DFT results

r2SCAN+rVV10 predicts that KCrP2S7 (space group C2) has a highest spin magnetic moment among all atomic sites of 2.718 μ_B. r2SCAN+rVV10 predicts that N substituting for O (site 2 of 3) in TiSi3O8 (space group Immm) (1 in 24) has a net magnetic moment of the simulation cell (spin only) of 1 μ_B and a highest spin magnetic moment among all atomic sites of 0.578 μ_B. LDA predicts that the (11-20) surface of GeSnSSe (space group R3m) (8.0 Å film) has a calculated min. direct gap of 1.165 eV. GGA-PBEsol gives the Al_Co defect (next to 3 Co, 4 Ge, 3 Ru and 1 Si) in Co5Ru2Ge2Si2 (space group P3m1, No. 156) (6.67% Al doping) a density of states within about 0.4 eV of the Fermi energy of 0.931 states/eV per atom, a spin polarization P close to the Fermi level of -23.03 %, a net magnetic moment of the simulation cell (spin only) of 7.882 μ_B and a highest spin magnetic moment among all atomic sites of 1.317 μ_B. EAM (force field) gives AgNi3Al4 (space group R-3m, No. 166) (remark: doubtful: it relaxed to a cell whose proportions differ from the given one's by over 8%) an isotropic shear modulus μ (Hill approximation) of 38.38 GPa, a Young's modulus (Voigt–Reuss–Hill average) of 103.0 GPa, an elastic stiffness coefficient c11 of 166.5 GPa, an elastic stiffness coefficient c12 of 81.92 GPa, an elastic stiffness coefficient c13 of 74.24 GPa and an elastic stiffness coefficient c33 of 185.5 GPa. r²SCAN predicts that a (100) slab of AlLaCaO4 (space group I4mm, No. 107) (film thickness 9.3 Å) has an electron affinity of 1.37 eV. GGA-PBEsol gives a (11-20) slab of CuAgSrSi (space group R3m, No. 160) (film thickness 8.4 Å) a workfunction of 3.23 eV. GGA-PBEsol gives InAlPBi (space group Pmm2, No. 25) a density of states within about 0.4 eV of the Fermi energy of 0.093 states/eV per atom.